DFT results

At the hybrid DFT (HSE06) level, AlZrZn2 in P4/mmm, tetragonal shows a computed band gap of 0.0 eV.